Calculations on Ir2Ru3V (001) (space group Cmcm) with r2SCAN yield a surface energy of 2.62 J/m2.
Calculations on the (100) surface of Ba2PdAl2Si3S12 (space group I4/mcm) with r2SCAN yield a surface energy of 0.20 J/m2.
Calculations on Cr3O5 (100) (space group Cmcm) with r²SCAN+rVV10 yield a surface energy of 1.35 J/m2.
Calculations on silver monoiodide (10-13) (space group P-3m1) with r²SCAN+rVV10 yield a surface energy of 0.19 J/m2.
Calculations on the (100) surface of CuMnS2 (space group Cm) with r2SCAN yield a surface energy of 0.46 J/m2.
With r2SCAN, we obtain for the (210) surface of orthorhombic MgSiN2 (space group Pna21) a surface energy of 2.25 J/m2.
Calculations on the (100) surface of CuMg3AlTe5 (space group P21) with r²SCAN+rVV10 yield a surface energy of 0.42 J/m2.
Calculations on the (12-32) surface of Ba4Zn4Ge19 (space group R3c) with r2SCAN (remark: may be polar) yield a surface energy of 0.79 J/m2.